Calculated properties

| crystal | space group | case | theory | volume [Å³/atom] |
|---|---|---|---|---|
| trigonal Ge2InGaTe5 | P3m1, trigonal | (0001) biaxial strain, ε = -2% | rev-vdW-DF2 | 28 |
| cubic Sc3GaB | Pm-3m, cubic | at p = 6 GPa | DFT (PBEsol) | 18 |